As measured, Zn3As2 (P42/nmc) has a formation enthalpy of -136 kJ/mol, or -0.282 eV/atom. We ran r2SCAN0 on zinc arsenide in P4₂/nmc and found that its enthalpy of formation is -0.30 eV/atom.
Experiment gives Ag2WO4 (phase not stated) a formation enthalpy of -221.2 kcal/mol, or -1.37 eV/atom (298 K). When silver tungstate in Pnn2 is calculated with B3LYP, the enthalpy of formation is -1.44 eV/atom.
When FeGeO₆H₆ in P1 is calculated with hybrid DFT (HSE06), the enthalpy of formation is -1.29 eV/atom.
We ran DFT (r2SCAN) on Mo₃Fe₂O₈ in P6₃mc and found that its enthalpy of formation is -1.89 eV/atom.
When Cr₅TlSe₈ in C2/m is calculated with DFT-PBEsol, the enthalpy of formation is -0.49 eV/atom.
We ran DFT (r2SCAN) on K2Mo2O7 in P-1 and found that its enthalpy of formation is -2.25 eV/atom.
When InHg₇S₆Cl₅ in P-1 is calculated with vdW-DF-cx, the enthalpy of formation is -0.51 eV/atom.
Experiment gives SeO2 (P42/mbc) a formation enthalpy of -53.9 kcal/mol (298 K). When downeyite (selenium dioxide) is calculated with revPBE, the enthalpy of formation is -0.56 eV/atom.